Within r2SCAN, CsLiB2C14 (P-6m2) is found to have a V/N of 12.1 A^3/atom.